Computed values

Q: What does WC give for a (010)-oriented surface of orthorhombic GaAlAsSb (Pmm2, no. 25) (14.6 Å thin film) (remark: doubtful: it includes the strain energy of another functional's geometry)?
A: The γ_surf is 0.7 J/m^2.

Q: What does DFT (LDA) give for the (110) surface of Al2CO (I-42d) (4.7 Å film) (remark: doubtful: it includes the strain energy of another functional's geometry)?
A: The γ_surf is 2.3 J/m^2.

Q: What does hybrid DFT (HSE06) give for monoclinic Ni3Ag6In2 (C2/m, no. 12)?
A: The DOS near EF (about ±0.4 eV) is 0.336 states/eV per atom.

Task: estimate the hybrid DFT (HSE06) result for Y2ScN3 (Immm).
Answer: unit cell dimension a 3.357 Å, b lattice parameter 4.778 Å, cell length c 10.09 Å, theoretical density 5.433 g/cm3, avg. NN distance rNN 2.340 Å and shortest interatomic distance 2.313 Å